Calculated properties

Compound  System  Theory  Remark  Ir Bader charge (ground state) [e]  Atoms-in-molecules (AIM) charge on Ir with the core vacancy present and its charge counted [e]
clean (111) surface of iridium  surface Ir atom (bonded to 9 Ir, and to Mg of the adsorbate; level with the adsorbate-free surface's top heavy atom; one of 2 alike) beside intact adsorbed MgCp2, surface coverage 0.98 nm⁻²  r2SCAN on r2SCAN+rVV10 geometries  partly dissociated, with a bond stretched by over 18%  -0.36  -0.48